Calculated properties

Task: estimate the BEEF-vdW result for RbZnP in P-6m2.
Answer: incompressibility 33 GPa

Task: estimate the rMS-RPBEl result for MgBeZn2O4 in I-42m.
Answer: V/N 10.7 Å3/atom

Task: estimate the SOGGA result for trigonal ZrMoSeTe3 in P3m1, #156.
Answer: average DOS within approximately ±0.4 eV of the Fermi level 0.383 states/eV per atom

Task: estimate the DFT (LDA) result for trigonal AlCo2Si2 in P-3m1, #164.
Answer: incompressibility 201 GPa

Q: What does DFT-PBEsol give for rhombohedral Al3Se3S in R-3m, #166?
A: The softest optical mode frequency at q = 0 (negative if unstable) is 80.73 1/cm.

Q: What does DFT-HSE06 give for Sr2Ag2PSb in P-6m2 (at 0.5 GPa) (remark: doubtful)?
A: The calculated band-gap energy is 0.32 eV.

Task: estimate the MACE-MPA-0 (machine-learned potential) result for CuInNiSn2 in P3m1.
Answer: softest optical mode frequency at q = 0 (negative if unstable) 49.85 1/cm

Q: What does DFT-HSE06 give for monoclinic K2Se5 in C2/m, #12?
A: The calculated band-gap energy is 1.37 eV.

Q: What does rVV10 give for NbW3S4Se4 in Imm2 (+3% uniaxial strain along [001])?
A: The average DOS within approximately ±0.4 eV of the Fermi level is 0.335 states/eV per atom, the strain-induced change in total energy is 9.383 meV per atom and the longitudinal stress in uniaxial tension (+) or compression (−) is 4.740 GPa.

Task: estimate the GLLB-SC result for orthorhombic-II HfO2.
Answer: me* 0.89 m_0

Task: estimate the MACE-MPA-0 (machine-learned potential) result for rhombohedral Cd2Pb3Se5 in R-3m, #166.
Answer: ΔHf -0.53 eV per atom

Q: What does DFT-HSE06 give for MnPb3S2Te2 in R-3m (remark: doubtful: it includes the strain energy of another functional's geometry)?
A: The ΔHf is -0.54 eV per atom.

Q: What does r2SCANh give for AuFeClBr3 in P1?
A: The magnetic moment is 0.00 Bohr magnetons per atom.

Q: What does DFT-HSE06 give for Cs3AlF6 in I4/mmm?
A: The calculated Eg (direct) is 7.755 eV and the mh* (harmonic average over directions) is 3.811 m_0.

Task: estimate the DFT-PBEsol result for monoclinic V2Zn3O8 in C2/m, #12.
Answer: V/N 12.1 Å3/atom

Task: estimate the DFT-PBEsol result for NpNi2Ge2 in P4/mmm (+1.5% uniaxial strain along [001], other dimensions held).
Answer: calculated band-gap energy 0.00 eV